| formula | space group | case | method | remark | average outward displacement of the defect's nearest neighbors [angstrom] | displacement d_max of the most displaced host atom [angstrom] |
|---|---|---|---|---|---|---|
| PbCd2STe2 | P3m1 | neutral Cd vacancy (next to 4 Te), 24-atom cell | r²SCAN | - | -0.177 | 0.249 |
| Ba2ZnGa4Ge3 | P-4m2, No. 115 | neutral Ga-site vacancy (site 2 of 3), supercell of 30 atoms | r²SCAN | - | 0.120 | 0.141 |
| CrAl2 | Cmcm, No. 63 | neutral Cr-site vacancy, supercell of 48 atoms | r²SCAN | - | -0.036 | 0.223 |
| AlBN2 | P-4m2, No. 115 | neutral B-site vacancy, supercell of 32 atoms | r²SCAN | doubtful: the cell, or its vacuum, may be too small for this result | 0.418 | 0.644 |
| CrTiCN | P-1 | neutral Cr vacancy (next to 4 C and 2 N), 32-atom cell | PBEsol | - | 0.027 | 0.101 |
| In4NAs2Sb | R3m | neutral N-on-As antisite (site 1 of 2), 32-atom cell | r²SCAN | - | -0.337 | 0.359 |
| Ba2Mg4Sn3Bi | P-4m2 | neutral Bi-on-Ba antisite, 30-atom cell | r²SCAN | - | -0.004 | 0.233 |
| HfTi4C5 | R-3m | neutral C vacancy (site 3 of 3), 40-atom cell | r²SCAN | - | 0.089 | 0.090 |
| La4SbAs2Te | P2/m, No. 10 | neutral Sb-site vacancy, supercell of 32 atoms | r²SCAN | - | 0.048 | 0.074 |
| Sr2NiCu3Si2 | P3m1, No. 156 | neutral Si-on-Cu antisite (site 1 of 3), supercell of 32 atoms | r²SCAN | - | 0.004 | 0.209 |
| NaLi2AcP2 | P-3m1 | neutral Li vacancy, 54-atom cell | r²SCAN | - | -0.134 | 0.459 |
| LaIrAl | Pnma, No. 62 | neutral Al-on-La antisite, supercell of 24 atoms | r²SCAN | - | -0.091 | 0.249 |